Simulation summary

Crystal, Symmetry, Functional, Result, lab value
Co2 Mo1 Ti1, #65, r²SCAN, density 8.550 g/cm3; avg. NN distance r_NN 2.589 Å; a 5.348 Å; lattice constant b 7.024 Å; lattice constant c 2.706 Å; average of the 12 shortest interatomic distances from the Ti site 2.623 Å, -
Heusler MnPd2Ge, #225, r²SCAN, density 9.547 g/cm3; avg. NN distance r_NN 2.679 Å; a 6.187 Å; average of the 8 shortest interatomic distances from the Ge site 2.679 Å, "a = 6.174 Å (L2_1, additional phase present)"
Ba1 Ca1 Cu1, #107, r²SCAN, density 3.933 g/cm3; avg. NN distance r_NN 3.188 Å; a 3.791 Å; lattice constant c 14.16 Å; average of the 12 shortest interatomic distances from the Cu site 3.420 Å, -
Mo1 Ni2 Pt2, #12, r²SCAN, density 14.99 g/cm3; avg. NN distance r_NN 2.596 Å; a 8.289 Å; lattice constant b 3.737 Å; lattice constant c 5.952 Å; β (conventional cell) 133.5 °, -
Nb1 Ru1 V1 W1, #216, r²SCAN, density 11.80 g/cm3; avg. NN distance r_NN 2.696 Å; a 6.227 Å; average of the 8 shortest interatomic distances from the Nb site 2.696 Å, -
In2Ga3P3Te3, Pmm2, r²SCAN, density 5.128 g/cm3; avg. NN distance r_NN 2.494 Å; a 4.062 Å; lattice constant b 12.75 Å; lattice constant c 5.719 Å; average distance from the Te site to its first coordination shell 2.745 Å, -
Ba1 La1 Sc2, #123, PBEsol, density 4.765 g/cm3; avg. NN distance r_NN 3.412 Å; a 3.632 Å; lattice constant c 9.672 Å; average of the 13 shortest interatomic distances from the Sc site 3.620 Å, -
Ba1 Na1 O6 Sc1 W1, #216, PBEsol, density 6.208 g/cm3; avg. NN distance r_NN 2.126 Å; a 8.036 Å; average of the 6 shortest interatomic distances from the Sc site 2.091 Å, -
Pb1 S2 Sn1, #166, r²SCAN, density 6.321 g/cm3; avg. NN distance r_NN 2.932 Å; a 4.168 Å; lattice constant c 20.43 Å; average of the 12 shortest interatomic distances from the Pb site 3.575 Å, "Pb1 S2 Sn1 (teallite, GeS type, Pnma): density = 6.501 g/cm³ (298 K, X-ray diffraction)"
Mg5Pt3, Cmmm, r²SCAN, density 8.901 g/cm3; avg. NN distance r_NN 2.736 Å; average distance from the Pt site to its first coordination shell 2.796 Å, -
La1 O6 Pb1 Sb1, #149, r²SCAN, density 6.975 g/cm3; avg. NN distance r_NN 2.069 Å; a 5.470 Å; lattice constant c 5.180 Å; average of the 6 shortest interatomic distances from the Pb site 2.171 Å, -
Ag1 Cl3 Zn1, #162, r²SCAN, density 4.127 g/cm3; avg. NN distance r_NN 2.479 Å; a 6.518 Å; lattice constant c 6.116 Å; average of the 6 shortest interatomic distances from the Zn site 2.477 Å, -
Ca6SiGeO2, Fm-3m, HSE06, density 2.966 g/cm3; avg. NN distance r_NN 2.550 Å; a 9.419 Å; average bond length from Ge to its 12 closest atoms 3.330 Å; average bond length from Si to its 12 closest atoms 3.330 Å, -
Co1 Fe3 Ni1, #63, PBEsol, density 8.671 g/cm3; avg. NN distance r_NN 2.397 Å; a 3.892 Å; lattice constant b 19.21 Å; lattice constant c 2.921 Å; average bond length from Co to its 8 closest atoms 2.411 Å, -
Br1 Cl2 O1 Sb1, #12, r2SCAN+D3(BJ), density 3.977 g/cm3; avg. NN distance r_NN 2.240 Å; a 13.08 Å; lattice constant b 3.788 Å; lattice constant c 11.34 Å; β (conventional cell) 121.0 °, -
Ag1 Li1 Se4 Si1 Zn1, #82, HSE06, density 4.635 g/cm3; avg. NN distance r_NN 2.389 Å; a 5.553 Å; lattice constant c 12.18 Å; average of the 4 shortest interatomic distances from the Li site 2.527 Å, -
ReO3-type CaHfF6, -, r²SCAN, density 3.589 g/cm3; avg. NN distance r_NN 2.033 Å; a 8.506 Å; average of the 6 shortest interatomic distances from the Hf site 2.002 Å, "a = 8.462 Å (ordered ReO3 type, cubic, 298 K)"
Ca1 Rh2 Sc1, #123, r²SCAN, density 6.696 g/cm3; avg. NN distance r_NN 2.807 Å; a 3.256 Å; lattice constant c 6.803 Å; average of the 8 shortest interatomic distances from the Sc site 2.747 Å, -
GaAl2PBi2, P3m1, r²SCAN, density 5.642 g/cm3; avg. NN distance r_NN 2.557 Å; a 4.295 Å; lattice constant c 10.55 Å; average of the 4 shortest interatomic distances from the Bi site 2.698 Å, -
Cd3Mg2SSe4, R3m, r²SCAN, density 4.494 g/cm3; avg. NN distance r_NN 2.582 Å; a 4.249 Å; lattice constant c 52.03 Å; average of the 4 shortest interatomic distances from the Mg site 2.583 Å, -
Ag8 Hg1 Sr2 Zn1, #187, r²SCAN, density 8.310 g/cm3; avg. NN distance r_NN 2.867 Å; a 5.766 Å; lattice constant c 9.051 Å; average bond length from Zn to its 6 closest atoms 2.752 Å; average bond length from Hg to its 6 closest atoms 2.862 Å, -
ScHfTi2O4, P2/m, r²SCAN, density 7.574 g/cm3; avg. NN distance r_NN 2.162 Å; a 5.176 Å; lattice constant b 3.034 Å; lattice constant c 5.640 Å; β (conventional cell) 108.4 °, -
AgSiSb, R3m, r²SCAN, density 5.009 g/cm3; avg. NN distance r_NN 2.469 Å; a 3.952 Å; lattice constant c 18.95 Å; average of the 4 shortest interatomic distances from the Sb site 2.613 Å, -
Pd7 Y1, #225, r²SCAN, density 10.83 g/cm3; avg. NN distance r_NN 2.827 Å; a 7.996 Å; average of the 12 shortest interatomic distances from the Y site 2.827 Å, -